Simulation summary

r2SCAN+rVV10 run on β-PbO (Pbcm) finished: modulus of elasticity in shear = 15 GPa, E = 38 GPa